Computed values

| Crystal | Theory | q_Hirshfeld(Ta) in the first reactant [e] | Reacting H-N bond distance in reactant 2 [Å] | Mayer bond order of the reacting H-N bond in the second reactant |
|---|---|---|---|---|
| the gas-phase addition Ta((CH3)3CN)(N(CH3)2)3 + N2H4 → Ta((CH3)3CNH)(N(CH3)2)3(NH2NH) | ωB97X-D3(BJ) | 0.67 | 1.02 | 0.99 |